At the r2SCAN level, intermetallic TiRh<sub>4</sub>Al (space group No. 139) shows a crystal density of 9.79 g/cm^3, an energy relative to the most stable decomposition products of 51 meV atom⁻¹, an E<sub>coh</sub> of 5.79 eV per atom and a D(E<sub>F</sub>) of 0.57 per eV per atom. According to r²SCAN+rVV10, cubic Fe(110)/cubic SrO(100) has a minimum atom–atom distance between film and substrate of 1.93 Å and an interface dipole (ID) of 3.26 eV. According to a dielectric-dependent hybrid + SOC, β-In0.25Ga1.75O3/β-Al1.5In0.5O3 on β-In0.25Ga1.75O3(−201) has a CBO (β-Al<sub>1.5</sub>In<sub>0.5</sub>O<sub>3</sub> relative to β-In<sub>0.25</sub>Ga<sub>1.75</sub>O<sub>3</sub>) of 1.04 eV, a calculated bandgap of β-In<sub>0.25</sub>Ga<sub>1.75</sub>O<sub>3</sub> of 4.76 eV and a calculated bandgap of β-Al<sub>1.5</sub>In<sub>0.5</sub>O<sub>3</sub> of 6.06 eV. According to r²SCAN+rVV10, fcc Pt(111)/orthorhombic PbBr<sub>2</sub>(001) has a minimum atom–atom distance between film and substrate of 2.57 Å and an interface dipole (ID) of 0.983 eV.